Computed values

When Cs3KRb2Au3Cl3 [Cm] is calculated with optB88-vdW, the mean electron effective mass is 0.44 electron masses. When NiCuGe$_4$ [R$\bar{3}$m] is calculated with HSE06, the lowest optical phonon at the zone centre (negative if imaginary) is 58.97 cm⁻¹.